Simulation summary

[ωB97M-V//ωB97X-D3(BJ)] gas-phase dissociation BMe2F → BMeF + CH3 (remark: not checked against measurements): BDE(0 K) = 4.59 eV